Relaxed structures from a DFT study of Sb on Hf's site in HfZrO4 (Pc)

They can include metastable forms and reference structures, such as a clean host or a free molecule. Learned potentials proposed many of the starting structures, and made any amorphous part.

A periodic cell (Hf23O96SbZr24, net moment 1 μB), relaxed in HSE06:
144
Lattice="-5.2731 -10.1022 5.0861 -5.25 5.0511 -10.1482 5.2808 -5.0511 -10.1641" pbc="T T T"
Zr -0.133 -1.19 -17.76
O -1.385 -4.858 -16.489
O -1.392 0.186 -16.493
O -0.699 -2.19 -15.955
Hf -2.419 -6.201 -15.214
Hf 0.2 -3.873 -15.231
Hf -2.438 -1.171 -15.225
Sb -4.999 -8.829 -15.123
O -3.82 -5.228 -13.952
O -1.185 -4.873 -13.962
O -3.81 -0.178 -13.957
O -1.179 0.177 -13.966
O -4.537 -7.901 -13.391
O -1.918 -7.233 -13.418
O -4.551 -2.872 -13.419
O 0.711 -2.869 -13.434
O -1.919 -2.181 -13.424
Zr -5.43 -6.193 -12.66
Zr -0.144 -6.241 -12.684
Zr -2.778 -3.859 -12.676
Zr 2.482 -3.884 -12.695
Zr -0.143 -1.186 -12.693
Zr -2.777 1.189 -12.679
Zr -2.728 -8.923 -12.65
O 3.752 -4.989 -11.508
O -4.028 -10.287 -11.406
O -1.394 -9.93 -11.4
O -4.046 -5.226 -11.401
O 1.179 -5.225 -11.412
O -1.424 -4.875 -11.411
O -4.034 -0.191 -11.411
O -1.397 0.18 -11.42
O -3.342 -7.909 -10.874
O -0.721 -7.26 -10.884
O -5.973 -7.241 -10.868
O -3.346 -2.854 -10.874
O 1.937 -2.864 -10.878
O -5.976 -2.196 -10.866
O -0.712 -2.196 -10.889
O -3.321 2.161 -10.847
Hf 0.194 -8.928 -10.15
Hf 2.807 -6.236 -10.161
Hf -2.445 -1.172 -10.151
Hf -2.442 -11.293 -10.132
Hf -5.076 -8.927 -10.144
Hf -2.446 -6.229 -10.141
Hf -5.077 -3.866 -10.132
Hf 0.179 -3.871 -10.149
Hf -5.074 1.171 -10.14
O -3.817 -10.279 -8.878
O -1.183 -9.927 -8.881
O -3.819 -5.227 -8.876
O 1.44 -5.23 -8.886
O -6.455 -4.877 -8.874
O -1.187 -4.878 -8.883
O 4.061 -4.867 -8.891
O -3.821 -0.184 -8.877
O -6.454 0.174 -8.872
O -1.191 0.178 -8.892
O 0.719 -7.919 -8.353
O 0.717 -2.864 -8.354
O -1.918 -2.187 -8.356
O -1.913 -12.288 -8.327
O -4.549 -7.921 -8.342
O -7.184 -7.232 -8.333
O -1.917 -7.236 -8.343
O 3.35 -7.229 -8.343
O -4.553 -2.872 -8.335
O -7.186 -2.189 -8.327
O -4.552 2.183 -8.334
Zr -0.136 -11.285 -7.619
Zr -2.777 -8.92 -7.602
Zr 2.488 -8.913 -7.611
Zr -5.404 -6.236 -7.601
Zr -0.144 -6.235 -7.607
Zr -8.042 -3.899 -7.607
Zr -2.775 -3.866 -7.601
Zr 2.48 -3.864 -7.615
Zr -5.414 -1.188 -7.596
Zr -0.152 -1.183 -7.613
Zr -2.78 1.184 -7.609
O -9.225 -5.313 -6.367
O -4.043 -10.289 -6.333
O 1.237 -10.287 -6.339
O -1.407 -9.931 -6.334
O -4.029 -5.241 -6.33
O 1.223 -5.231 -6.337
O -6.643 -4.856 -6.325
O -1.405 -4.872 -6.335
O -4.04 -0.182 -6.333
O -1.407 0.181 -6.347
O -3.347 -7.915 -5.796
O 1.915 -7.908 -5.804
O -0.717 -7.252 -5.804
O -5.977 -7.245 -5.798
O -8.59 -2.873 -5.753
O -3.353 -2.857 -5.806
O 1.915 -2.859 -5.8
O -5.982 -2.184 -5.781
O -0.718 -2.2 -5.818
O -3.346 2.188 -5.79
O -0.689 -12.242 -5.75
Hf -2.469 -11.279 -5.059
Hf -5.087 -8.929 -5.072
Hf 0.181 -8.928 -5.075
Hf -7.707 -6.23 -5.074
Hf -2.449 -6.231 -5.07
Hf -5.079 -3.876 -5.066
Hf 0.179 -3.869 -5.064
Hf -2.446 -1.179 -5.073
O -3.835 -10.276 -3.805
O -1.207 -9.907 -3.8
O -9.071 -5.206 -3.783
O -3.823 -5.23 -3.803
O -6.448 -4.878 -3.79
O -1.19 -4.886 -3.808
O -3.833 -0.19 -3.804
O -1.194 0.173 -3.829
O -1.928 -12.272 -3.253
O -4.564 -7.922 -3.267
O -1.933 -7.231 -3.262
O -4.564 -2.873 -3.26
O 0.705 -2.87 -3.262
O -1.921 -2.212 -3.302
O -7.195 -7.229 -3.249
Zr -2.797 -8.91 -2.527
Zr -5.416 -6.244 -2.519
Zr -0.156 -6.237 -2.53
Zr -2.785 -3.87 -2.532
Zr -0.169 -1.177 -2.511
O -4.052 -10.285 -1.263
O -1.423 -9.917 -1.253
O -4.049 -5.238 -1.25
O -1.418 -4.875 -1.257
O -3.358 -7.907 -0.719
O -5.987 -7.247 -0.706
O -3.365 -2.858 -0.731
O -0.721 -2.212 -0.713
Hf -2.463 -11.286 0.011
Hf -5.092 -8.933 0.012
Hf -2.457 -6.232 0.014
O -3.836 -10.272 1.253
O -3.836 -5.231 1.279
O -4.564 -7.927 1.833

A periodic cell (Hf23O96SbZr24, charge -2, net moment 1 μB), relaxed in HSE06:
144
Lattice="-5.2731 -10.1022 5.0861 -5.25 5.0511 -10.1482 5.2808 -5.0511 -10.1641" pbc="T T T"
Zr -0.141 -1.184 -17.768
O -1.395 -4.869 -16.495
O -1.34 0.234 -16.496
O -0.704 -2.171 -15.964
O -3.299 -2.91 -15.891
Hf -2.443 -6.219 -15.23
Hf 0.167 -3.855 -15.238
Hf -2.468 -1.139 -15.239
O -1.203 -4.87 -13.973
O -1.18 0.183 -13.979
O -3.815 -5.25 -13.948
O -3.776 -0.264 -13.888
O -4.548 -7.938 -13.417
O -1.923 -7.236 -13.435
O -4.56 -2.885 -13.377
O 0.71 -2.847 -13.441
O -1.895 -2.195 -13.408
Zr -2.781 -8.925 -12.69
Zr -5.398 -6.247 -12.677
Zr -0.158 -6.231 -12.695
Zr -2.787 -3.851 -12.69
Zr 2.467 -3.822 -12.679
Zr -0.154 -1.171 -12.698
Zr -2.796 1.167 -12.685
O -4.015 -10.295 -11.42
O -1.397 -9.931 -11.414
O -4.031 -5.226 -11.403
O 1.225 -5.227 -11.444
O -1.402 -4.869 -11.429
O 3.866 -4.845 -11.413
O -4.032 -0.204 -11.377
O -1.39 0.185 -11.426
O -3.339 -7.902 -10.895
O -0.704 -7.245 -10.898
O 1.927 -2.843 -10.876
O -5.965 -2.178 -10.857
O -0.702 -2.175 -10.873
O -5.948 -7.209 -10.85
O -3.315 -2.866 -10.847
O -3.285 2.139 -10.768
Hf -5.07 -8.922 -10.154
Hf 2.829 -6.24 -10.188
Hf 0.19 -3.881 -10.167
Hf -2.447 -1.162 -10.156
Hf -2.437 -11.286 -10.14
Hf 0.187 -8.914 -10.132
Hf -2.437 -6.222 -10.144
Hf -5.057 -3.847 -10.143
Hf -5.072 1.194 -10.147
O 1.443 -5.215 -8.954
O -3.824 -10.257 -8.903
O -1.18 -9.927 -8.892
O -3.803 -5.229 -8.871
O -6.428 -4.851 -8.871
O -1.171 -4.86 -8.905
O 4.067 -4.873 -8.895
O -3.815 -0.184 -8.859
O -6.451 0.19 -8.869
O -1.192 0.209 -8.917
O -1.904 -7.28 -8.407
O 0.754 -2.853 -8.401
O -1.967 -12.191 -8.283
O -4.557 -7.913 -8.34
O 0.695 -7.938 -8.303
O -7.193 -7.218 -8.339
O 3.33 -7.217 -8.336
O -4.54 -2.854 -8.318
O -7.184 -2.169 -8.328
O -1.89 -2.158 -8.345
O -4.565 2.167 -8.298
Zr -0.109 -1.154 -7.722
Zr -0.145 -11.285 -7.612
Zr -2.771 -8.918 -7.621
Zr 2.475 -8.902 -7.605
Zr -5.411 -6.223 -7.6
Zr -0.148 -6.222 -7.56
Zr -8.051 -3.852 -7.589
Zr -2.752 -3.858 -7.595
Zr 2.49 -3.919 -7.648
Zr -5.408 -1.163 -7.609
Zr -2.783 1.179 -7.598
O 1.385 -5.37 -6.457
O -1.603 -5.119 -6.476
O -4.038 -10.281 -6.351
O -1.42 0.094 -6.375
O 1.227 -10.298 -6.332
O -1.404 -9.909 -6.331
O -9.318 -5.247 -6.349
O -4.123 -5.165 -6.326
O -6.707 -4.864 -6.326
O -4.059 -0.165 -6.321
O -0.703 -12.295 -5.795
O -3.361 -7.896 -5.828
O -0.696 -7.263 -5.755
O -5.979 -7.226 -5.79
O -8.614 -2.862 -5.78
O 1.967 -2.796 -5.829
O -5.956 -2.185 -5.791
O -3.342 2.179 -5.773
O -3.191 -2.851 -5.717
Sb 0.102 -3.448 -5.19
Hf 0.173 -14.002 -5.095
Hf -2.427 -11.283 -5.073
Hf -5.08 -8.911 -5.102
Hf 0.188 -8.923 -5.052
Hf -7.739 -6.232 -5.07
Hf -2.485 -6.228 -5.038
Hf -5.114 -3.875 -5.045
Hf -2.488 -1.104 -4.956
O -0.452 -1.573 -4.772
O -3.822 -10.269 -3.837
O -1.192 -9.939 -3.8
O -3.918 -5.263 -3.799
O -9.113 -5.239 -3.806
O -6.495 -4.867 -3.803
O -3.896 -0.152 -3.798
O -1.331 0.415 -3.761
O -1.368 -4.878 -3.748
O -1.909 -12.289 -3.267
O -4.565 -7.929 -3.276
O -1.915 -7.267 -3.259
O -4.596 -2.884 -3.255
O -7.206 -7.218 -3.232
O 0.707 -2.926 -2.99
O -2.111 -2.06 -3.014
Zr -0.162 -6.162 -2.583
Zr -0.223 -1.178 -2.603
Zr -2.783 -8.913 -2.523
Zr -5.438 -6.249 -2.521
Zr -2.817 -3.891 -2.517
O -4.035 -10.287 -1.301
O -1.398 -9.893 -1.255
O -4.054 -5.24 -1.248
O -1.407 -4.853 -1.233
O -3.367 -7.913 -0.716
O -6 -7.29 -0.709
O -0.699 -2.162 -0.657
O -3.361 -2.89 -0.643
Hf -2.418 -11.23 0.018
Hf -5.108 -8.998 0.011
Hf -2.45 -6.232 0.01
O -3.798 -10.221 1.266
O -3.83 -5.229 1.282
O -4.581 -7.909 1.813

A periodic cell (Hf23O96SbZr24, charge -3), relaxed in HSE06:
144
Lattice="-5.2731 -10.1022 5.0861 -5.25 5.0511 -10.1482 5.2808 -5.0511 -10.1641" pbc="T T T"
Zr -0.126 -1.129 -17.812
O -1.383 -4.856 -16.483
O -1.369 0.222 -16.457
O -0.706 -2.178 -15.95
Hf 0.193 -3.862 -15.258
Hf -2.404 -6.196 -15.198
Hf -2.421 -1.154 -15.219
O -3.826 -5.24 -13.958
O -1.191 -4.85 -13.957
O -1.176 0.179 -13.953
O -3.798 -0.161 -13.937
O -1.911 -7.239 -13.419
O -4.561 -2.879 -13.406
O 0.691 -2.87 -13.443
O -1.932 -2.177 -13.411
O -4.501 -7.917 -12.991
Zr -2.814 -8.952 -12.681
Zr -5.431 -6.255 -12.651
Zr -0.16 -6.24 -12.693
Zr -2.795 -3.864 -12.675
Zr 2.446 -3.861 -12.729
Zr -0.151 -1.172 -12.702
Zr -2.792 1.228 -12.632
O 3.59 -5.066 -11.519
O -4.039 -10.301 -11.365
O -1.392 -9.912 -11.423
O -4.046 -5.241 -11.39
O 1.111 -5.193 -11.425
O -1.454 -4.868 -11.412
O -4.053 -0.22 -11.4
O -1.383 0.161 -11.428
O -0.704 -7.218 -10.861
O -3.355 -2.863 -10.861
O 1.924 -2.851 -10.889
O -5.982 -2.209 -10.861
O -0.723 -2.195 -10.894
O -5.975 -7.196 -10.799
O -3.262 -7.98 -10.681
O -3.238 1.991 -10.676
Hf -2.463 -11.266 -10.168
Hf 0.192 -8.907 -10.183
Hf 0.154 -3.867 -10.158
Hf -2.456 -1.167 -10.158
Hf -5.075 -8.902 -10.139
Hf 2.77 -6.254 -10.101
Hf -2.457 -6.232 -10.128
Hf -5.1 -3.888 -10.13
Hf -5.079 1.172 -10.1
O -3.835 -10.29 -8.864
O -1.208 -9.877 -8.921
O -3.841 -5.239 -8.87
O 1.361 -5.248 -8.893
O -6.479 -4.899 -8.89
O -1.219 -4.854 -8.881
O -3.833 -0.241 -8.86
O -6.448 0.13 -8.857
O -1.186 0.155 -8.906
O 3.893 -4.979 -8.796
O -1.933 -12.258 -8.367
O 3.367 -7.326 -8.364
O 0.719 -2.873 -8.359
O -1.917 -2.194 -8.357
O -4.573 -7.924 -8.286
O 0.703 -7.896 -8.35
O -7.173 -7.251 -8.348
O -1.924 -7.183 -8.282
O -4.551 -2.905 -8.323
O -7.161 -2.218 -8.322
O -4.579 2.128 -8.269
Zr -0.154 -11.221 -7.709
Zr -2.802 -8.89 -7.626
Zr 2.491 -8.921 -7.598
Zr -5.43 -6.198 -7.6
Zr -0.146 -6.213 -7.6
Zr -2.772 -3.874 -7.601
Zr 2.505 -3.892 -7.649
Zr -5.42 -1.222 -7.589
Zr -0.145 -1.193 -7.623
Zr -2.801 1.166 -7.619
Zr -8.165 -3.929 -7.534
O -8.839 -5.76 -6.507
O 1.223 -10.287 -6.353
O -1.41 -9.841 -6.366
O -1.405 0.176 -6.362
O -4.035 -10.286 -6.341
O -3.983 -5.257 -6.328
O 1.253 -5.227 -6.33
O -6.535 -4.791 -6.317
O -1.377 -4.844 -6.324
O -4.034 -0.185 -6.327
O -0.748 -12.153 -5.946
O -3.327 -7.92 -5.776
O 1.922 -7.906 -5.785
O -5.954 -7.258 -5.815
O -0.684 -7.217 -5.774
O -3.327 -2.853 -5.805
O -8.503 -2.831 -5.784
O 1.926 -2.846 -5.805
O -0.698 -2.185 -5.814
O -3.341 2.178 -5.776
O -5.924 -2.139 -5.727
Sb 0.18 -13.887 -5.525
Hf -2.455 -11.254 -5.101
Hf -5.08 -8.936 -5.078
Hf 0.177 -8.929 -5.086
Hf -2.429 -6.224 -5.074
Hf -5.058 -3.877 -5.069
Hf -2.427 -1.168 -5.058
Hf -7.64 -6.267 -5.019
Hf 0.217 -3.838 -5.035
O -3.84 -10.291 -3.829
O -1.214 -9.914 -3.84
O -3.787 -5.213 -3.804
O -6.408 -4.906 -3.796
O -1.17 -4.874 -3.795
O -3.848 -0.194 -3.809
O -1.223 0.252 -3.836
O -9.008 -5.375 -3.685
O -1.925 -12.281 -3.301
O -4.546 -7.922 -3.301
O -1.921 -7.23 -3.275
O -1.89 -2.196 -3.306
O -7.129 -7.297 -3.194
O -4.55 -2.871 -3.235
O 0.73 -2.839 -3.239
Zr -2.786 -8.924 -2.567
Zr -5.398 -6.244 -2.507
Zr -0.163 -6.236 -2.517
Zr -2.757 -3.852 -2.531
Zr -0.129 -1.057 -2.446
O -4.049 -10.279 -1.299
O -1.434 -9.91 -1.265
O -4.054 -5.231 -1.252
O -1.435 -4.887 -1.236
O -3.358 -7.894 -0.823
O -6.002 -7.219 -0.722
O -3.361 -2.858 -0.743
O -0.668 -2.177 -0.659
Hf -2.476 -11.269 0.023
Hf -5.093 -8.906 -0.027
Hf -2.478 -6.28 0.058
O -3.901 -10.233 1.206
O -3.824 -5.147 1.252
O -4.479 -7.717 1.584

A periodic cell (Hf23O96SbZr24, charge -3), relaxed in HSE06:
144
Lattice="-5.2731 -10.1022 5.0861 -5.25 5.0511 -10.1482 5.2808 -5.0511 -10.1641" pbc="T T T"
Zr -0.148 -1.195 -17.773
O -1.393 -4.869 -16.502
O -1.342 0.24 -16.505
O -0.701 -2.166 -15.958
O -3.302 -2.905 -15.894
Hf 0.174 -3.856 -15.251
Hf -2.438 -6.219 -15.233
Hf -2.482 -1.124 -15.244
O -1.198 -4.874 -13.982
O -1.175 0.174 -14.001
O -3.809 -5.254 -13.949
O -3.76 -0.288 -13.862
O 0.714 -2.851 -13.456
O -4.542 -7.94 -13.417
O -1.922 -7.24 -13.437
O -4.56 -2.887 -13.382
O -1.889 -2.205 -13.423
Zr -2.781 -8.93 -12.688
Zr -5.396 -6.247 -12.682
Zr -0.157 -6.238 -12.706
Zr -2.789 -3.844 -12.696
Zr 2.465 -3.824 -12.694
Zr -0.156 -1.169 -12.72
Zr -2.832 1.162 -12.676
O 1.224 -5.228 -11.46
O -1.384 0.192 -11.451
O -4.014 -10.299 -11.422
O -1.39 -9.932 -11.411
O -4.034 -5.23 -11.402
O -1.406 -4.877 -11.439
O 3.869 -4.841 -11.413
O -4.019 -0.241 -11.366
O -3.335 -7.902 -10.897
O -5.949 -7.212 -10.852
O -0.698 -7.245 -10.897
O -3.313 -2.876 -10.855
O 1.933 -2.843 -10.906
O -5.965 -2.181 -10.858
O -0.707 -2.177 -10.91
O -3.208 2.088 -10.632
Hf -5.074 -8.926 -10.163
Hf 2.814 -6.236 -10.182
Hf 0.189 -3.879 -10.196
Hf -2.45 -1.152 -10.184
Hf -5.051 1.209 -10.178
Hf -2.43 -11.294 -10.143
Hf 0.192 -8.917 -10.136
Hf -2.438 -6.218 -10.144
Hf -5.05 -3.844 -10.14
O 1.432 -5.217 -8.966
O -3.82 -10.254 -8.911
O -1.177 -9.923 -8.893
O -3.787 -5.22 -8.87
O -6.415 -4.86 -8.872
O -1.159 -4.856 -8.908
O 4.064 -4.864 -8.897
O -3.824 -0.195 -8.863
O -6.447 0.203 -8.879
O -1.205 0.219 -8.93
O 0.793 -2.831 -8.498
O -1.909 -7.279 -8.41
O -7.236 -7.23 -8.353
O -1.898 -2.158 -8.411
O -1.969 -12.176 -8.278
O -4.567 -7.91 -8.346
O 0.688 -7.946 -8.304
O 3.3 -7.194 -8.295
O -4.534 -2.853 -8.31
O -7.177 -2.167 -8.332
O -4.575 2.147 -8.264
Zr -0.121 -1.195 -7.752
Zr 2.5 -3.918 -7.674
Zr -0.144 -11.287 -7.616
Zr -2.772 -8.921 -7.624
Zr 2.476 -8.903 -7.609
Zr -5.409 -6.22 -7.601
Zr -0.145 -6.228 -7.567
Zr -8.04 -3.85 -7.587
Zr -2.727 -3.832 -7.585
Zr -5.4 -1.15 -7.621
Zr -2.783 1.165 -7.611
O 1.379 -5.354 -6.476
O -1.603 -5.129 -6.475
O -4.042 -10.283 -6.363
O -1.412 0.063 -6.376
O 1.229 -10.297 -6.333
O -1.407 -9.911 -6.334
O -9.296 -5.256 -6.329
O -4.12 -5.161 -6.334
O -6.697 -4.862 -6.326
O -4.05 -0.169 -6.33
O 1.966 -2.746 -5.946
O -0.693 -12.295 -5.8
O -3.363 -7.901 -5.838
O -0.697 -7.269 -5.765
O -5.965 -7.215 -5.79
O -8.608 -2.863 -5.776
O -5.952 -2.182 -5.792
O -3.33 2.17 -5.769
O -3.184 -2.857 -5.688
Sb -0.007 -3.319 -5.494
Hf 0.175 -14.004 -5.094
Hf -2.428 -11.289 -5.079
Hf -5.08 -8.915 -5.108
Hf 0.188 -8.921 -5.05
Hf -7.726 -6.234 -5.047
Hf -2.487 -6.232 -5.032
Hf -5.112 -3.878 -5.05
Hf -2.448 -1.103 -4.933
O -0.402 -1.543 -4.631
O -3.809 -10.256 -3.85
O -1.183 -9.947 -3.804
O -3.94 -5.277 -3.806
O -9.116 -5.243 -3.798
O -6.5 -4.865 -3.801
O -3.898 -0.167 -3.812
O -1.353 0.449 -3.77
O -1.416 -4.913 -3.73
O -1.885 -12.294 -3.297
O -4.57 -7.93 -3.281
O -1.908 -7.297 -3.275
O -7.204 -7.202 -3.19
O -4.601 -2.898 -3.248
O -2.129 -2.046 -2.959
Zr -0.162 -6.138 -2.605
O 0.643 -2.98 -2.611
Zr -2.79 -8.919 -2.522
Zr -5.434 -6.256 -2.514
Zr -2.811 -3.902 -2.527
Zr -0.214 -1.215 -2.534
O -4.049 -10.292 -1.304
O -1.4 -9.897 -1.258
O -4.042 -5.242 -1.251
O -1.396 -4.843 -1.231
O -3.366 -7.914 -0.717
O -5.988 -7.295 -0.692
O -3.354 -2.899 -0.624
O -0.697 -2.108 -0.526
Hf -2.43 -11.234 0.003
Hf -5.107 -9.023 0.022
Hf -2.44 -6.231 0.004
O -3.772 -10.21 1.275
O -3.829 -5.235 1.279
O -4.577 -7.914 1.827

A periodic cell (Hf23O96SbZr24, charge -4, net moment 1 μB), relaxed in HSE06:
144
Lattice="-5.2731 -10.1022 5.0861 -5.25 5.0511 -10.1482 5.2808 -5.0511 -10.1641" pbc="T T T"
Zr -0.136 -1.141 -17.81
O -1.432 -4.892 -16.476
O -1.391 0.184 -16.474
O -0.712 -2.207 -15.951
Hf 0.187 -3.879 -15.237
Hf -2.421 -1.149 -15.229
Hf -2.514 -6.271 -15.106
Sb -4.808 -8.245 -14.944
O -3.808 -0.152 -13.963
O -1.172 0.219 -13.987
O -3.784 -5.096 -13.911
O -1.167 -4.863 -13.945
O 0.695 -2.862 -13.436
O -4.543 -2.823 -13.4
O -1.918 -2.144 -13.42
O -1.972 -7.173 -13.256
Zr -5.36 -6.308 -12.679
Zr -0.137 -6.226 -12.673
Zr -2.748 -3.828 -12.658
Zr 2.508 -3.847 -12.684
Zr -0.131 -1.144 -12.733
Zr -2.781 1.22 -12.678
Zr -2.831 -8.979 -12.644
O -4.745 -8.268 -12.427
O 3.71 -5.043 -11.56
O -1.354 -9.924 -11.45
O -3.995 -5.273 -11.392
O 1.174 -5.194 -11.419
O -1.401 -4.844 -11.401
O -4.034 -0.199 -11.412
O -1.396 0.195 -11.441
O -3.989 -10.413 -11.334
O 1.894 -2.837 -10.882
O -5.96 -2.204 -10.907
O -0.727 -2.179 -10.904
O -0.654 -7.198 -10.817
O -3.346 -2.865 -10.847
O -3.308 2.117 -10.797
O -5.967 -7.115 -10.668
O -3.154 -8.028 -10.563
Hf -2.446 -11.284 -10.178
Hf -5.035 -8.876 -10.247
Hf 0.209 -8.92 -10.173
Hf -5.085 -3.894 -10.164
Hf 0.167 -3.859 -10.169
Hf -2.444 -1.157 -10.165
Hf -2.422 -6.225 -10.121
Hf 2.829 -6.21 -10.148
Hf -5.078 1.168 -10.113
O -3.832 -10.291 -8.869
O -1.187 -9.912 -8.927
O 1.368 -5.255 -8.908
O -3.838 -5.228 -8.882
O -6.476 -4.862 -8.911
O -1.214 -4.847 -8.881
O -3.818 -0.219 -8.874
O -6.439 0.128 -8.872
O -1.183 0.16 -8.925
O 3.9 -4.963 -8.818
O -1.936 -12.289 -8.434
O 3.362 -7.329 -8.385
O 0.711 -2.876 -8.358
O -7.13 -2.231 -8.427
O -1.922 -2.188 -8.366
O -4.597 -7.925 -8.286
O 0.693 -7.922 -8.347
O -7.246 -7.178 -8.285
O -4.564 -2.889 -8.326
O -4.589 2.109 -8.288
O -1.925 -7.161 -8.25
Zr -0.139 -11.281 -7.676
Zr -2.805 -8.893 -7.66
Zr -8.083 -3.913 -7.676
Zr 2.501 -3.905 -7.663
Zr -0.148 -1.189 -7.65
Zr 2.486 -8.928 -7.582
Zr -5.436 -6.227 -7.623
Zr -0.138 -6.222 -7.615
Zr -2.79 -3.865 -7.615
Zr -5.453 -1.213 -7.57
Zr -2.803 1.193 -7.622
O -9.101 -5.415 -6.474
O -1.445 -9.811 -6.371
O -6.622 -4.791 -6.352
O -1.412 0.163 -6.384
O -4.047 -10.266 -6.347
O 1.142 -10.216 -6.331
O -4.024 -5.242 -6.347
O 1.232 -5.211 -6.347
O -1.399 -4.834 -6.337
O -4.058 -0.209 -6.324
O -8.602 -2.612 -6.207
O -0.88 -12.22 -6.07
O -3.35 -7.895 -5.793
O 1.91 -7.867 -5.808
O -5.987 -7.215 -5.808
O -0.69 -7.185 -5.768
O -3.353 -2.852 -5.81
O 1.932 -2.857 -5.792
O -0.705 -2.184 -5.829
O -3.33 2.138 -5.786
O -5.994 -2.175 -5.702
Hf -2.447 -11.232 -5.117
Hf -5.092 -8.896 -5.091
Hf 0.162 -8.895 -5.071
Hf -7.753 -6.186 -5.091
Hf -2.445 -6.215 -5.093
Hf -5.091 -3.881 -5.084
Hf 0.192 -3.843 -5.068
Hf -2.447 -1.165 -5.073
O -1.208 -9.922 -3.854
O -1.189 0.189 -3.86
O -3.844 -10.276 -3.84
O -3.819 -5.218 -3.82
O -6.458 -4.892 -3.836
O -1.194 -4.868 -3.816
O -3.815 -0.178 -3.795
O -9.038 -5.477 -3.642
O -1.938 -12.279 -3.276
O -4.543 -7.92 -3.298
O -7.143 -7.298 -3.275
O -1.926 -7.226 -3.292
O -1.928 -2.217 -3.327
O -4.59 -2.88 -3.247
O 0.685 -2.864 -3.249
Zr -2.772 -8.929 -2.58
Zr -5.429 -6.237 -2.558
Zr -0.158 -6.215 -2.545
Zr -2.786 -3.856 -2.537
Zr -0.154 -1.126 -2.477
O -4.039 -10.29 -1.325
O -1.397 -9.908 -1.31
O -4.041 -5.249 -1.27
O -1.422 -4.873 -1.258
O -3.34 -7.918 -0.791
O -5.998 -7.251 -0.781
O -3.354 -2.856 -0.752
O -0.701 -2.218 -0.708
Hf -5.104 -8.932 -0.061
Hf -2.472 -11.266 -0.017
Hf -2.449 -6.256 -0.002
O -3.885 -10.261 1.179
O -3.801 -5.203 1.255
O -4.566 -7.877 1.641
